Within r2SCAN meta-GGA, the complex formed by a N-site vacancy and a H interstitial in beta-Si3N4 (P63/m) (charge state -2, Cs symmetry) is found to have a H-Si bond distance at the defect site of 1.538 angstrom and a net μ_spin of 0 Bohr magnetons. Within r2SCAN meta-GGA, the complex formed by F incorporated on the O sublattice and a H interstitial in hafnon (HfSiO4) (defect charge 0, C1 point symmetry) is found to have a H-Si bond distance at the defect in the 96-site cell with one k-point of 1.452 angstrom, a F-H bond distance at the defect in the 96-site cell with one k-point of 2.017 angstrom and a net μ_spin of 0 Bohr magnetons. Within PBEsol at r²SCAN's lattice, a H interstitial in zinc-blende Si0.5Ge0.5 (C_3v configuration, +1 charge state, in the ordered alloy) is found to have a H-Si bond distance at the defect in the 64-site cell with one k-point of 1.576 angstrom. Au on Si's site next to interstitial H in diamond cubic Si (Fd-3m) (charge +1, C1 symmetry) was studied in PBEsol at r²SCAN's lattice, where its H-Si bond distance at the defect in the 64-site cell with one k-point equals 1.718 angstrom. Within RPBE at r²SCAN's lattice, Hf on Si's site next to interstitial H in α-quartz SiO2 (P3221) (charge -1, C1 symmetry) is found to have a H-Si bond distance at the defect in the 72-site cell with one k-point of 1.701 angstrom. Interstitial H in Si2N2O (Cmc21) (charge -1, C1 symmetry) was studied in r2SCAN meta-GGA, where its H-Si bond distance at the defect site equals 1.525 angstrom and its net μ_spin equals 0 Bohr magnetons.